Calculated properties

formula	space group	experiment	method	formation energy per atom [eV/atom]
AgGd₁₅Ca₈O₃₂	C2/m, No. 12	-	r2SCAN	-3.33
Sc₂BaTe₄	Cmcm, No. 63	-	r2SCAN	-1.61
Al₂BeGe₂O₈	I4₁/acd, No. 142	-	r2SCAN	-2.56
InRe3N6	P31	-	r2SCAN	-0.15
TlTe₂	Pnnm, No. 58	-	r2SCAN+rVV10	-0.06
Ta₃SiB₄	P6̄m2, No. 187	-	r2SCAN	-0.67
Sc2HfSe5	C2/m	-	r2SCAN+rVV10	-1.78
Mo₁₆W₃TaN₁₀	Imm2, No. 44	-	r2SCAN	-0.33
BC7	P63/mmc	-	r2SCAN+D4	0.15
2H-LaBr₂	-	-	r2SCAN+D4	-2.07
SeO₂	Pbcm, No. 57	SeO2 (P42/mbc): formation enthalpy -230 kJ/mol (298 K)	r2SCAN+rVV10	-0.72
Sn₅Hg₆Cu₁₂SiTe₂₄	C2, No. 5	-	HSEsol	-0.25
NiRu2Al3	Pmma	-	r2SCAN	-0.77
kyanite-type Al₂GeO₅	P1̄, No. 2	-	r2SCAN	-2.76
Bi₄Si₃O₁₃	C2, No. 5	-	HSE06	-1.85
GdPd15PSe31	P1	-	r2SCAN+rVV10	-0.37
BiGeSbO₆	P3̄1c, No. 163	-	HSE06	-1.47
Ba2Bi2O7	Imma	-	r2SCAN+rVV10	-1.90
Nb2Cr3Si	P63/mmc	-	r2SCAN	-0.23
PbNdGe	Cmcm, No. 63	-	r2SCAN	-0.65
Mn₇Si₂B₆	Pmmn, No. 59	-	r2SCAN	-0.39
TcBiO₅	P1̄, No. 2	-	rev-vdW-DF2	-1.45
Al₂InYO₆	Pmc2₁, No. 26	-	r2SCAN	-3.08
NaDyMgSe3	P21/c	-	r2SCAN	-1.78